| Crystal | Case | Theory | Remark | Electric quadrupole coupling constant C_Q of the O-17 nucleus [MHz] |
|---|---|---|---|---|
| amorphous InGaZnO4 with a low mass density of 4.75 g cm⁻³ | O atom (bonded to 2 In, 1 Ga and 1 Zn at 1.89 to 2.30 Å), defect-free quenched configuration #8 | HSE06 on r²SCAN geometries | such values missed their lab check; a learned potential made the glass | -1.96 |